Computed values

Task: estimate the HSE06 result for In9BiNi5 (space group P31m).
Answer: E_form 0.0 eV atom⁻¹

Task: estimate the PBEsol result for BaZnO2 (space group P3121) (-2.4% biaxial strain in the (10-10) plane).
Answer: electron effective mass m* 0.37 mₑ

Q: What does vdW-DF2 give for VReSe3Te (space group Pm) (remark: doubtful: it includes the strain energy of another functional's geometry)?
A: The E_form is -0.2 eV atom⁻¹.

Task: estimate the rev-vdW-DF2 result for Al2IBr (space group C2/m).
Answer: E_form -0.6 eV atom⁻¹

Q: What does LDA give for BiIn5Ag2Ni2 (space group P3m1) (pressurized to 0.5 GPa)?
A: The density of states N(E) averaged over approximately E_F ± 0.2 eV is 0.458 states/eV per atom.

Task: estimate the r2SCAN result for RuSr3O6 (space group C2/m) ([100] axis strained uniaxially by -1.5%).
Answer: unit-cell parameter a 9.859 Å, lattice constant b 5.879 Å, lattice parameter c 5.987 Å, volumetric mass density 5.228 g/cm³, ⟨d_NN⟩ 2.088 Å and shortest bond length from Sr to its first coordination sphere 2.403 Å

Q: What does PBEsol give for MoAl2 (space group I4/mmm) (remark: doubtful: the cell is unstable against strain in DFT)?
A: The stiffness matrix element C11 is 117.7 GPa, the stiffness matrix element C12 is 209.9 GPa, the stiffness matrix element C13 is 114.5 GPa, the stiffness matrix element C33 is 215.2 GPa and the stiffness matrix element C44 is 83.05 GPa.

Task: estimate the GFN1-xTB (tight binding) result for MgBe3Se4 (space group P-43m).
Answer: volume per atom 19 Å3/atom